Simulation summary

Calculations on the reaction Ru(acac)2(CO)2* → Ru(CH3C(O)CC(CH3)O)(acac)(CO)2* + H* on Al-terminated RuAl(100) (acac: acetylacetonate) with rev-vdW-DF2 (remark: this method missed its lab check; the barrier may be far too high, as the path may not begin at the reactant's lowest pose) yield an E<sub>TS</sub> − E<sub>IS</sub>, with the adsorbed reactant as initial state of 1.28 eV.

Calculations on the reaction Hf(Cp)* → Hf* + (Cp)* on Si-terminated HfSi(210) (axes b < c < a) with RPBE//rev-vdW-DF2 (remark: a much lower path may exist) yield an E<sub>TS</sub> − E<sub>IS</sub>, with the adsorbed reactant as initial state of 2.19 eV.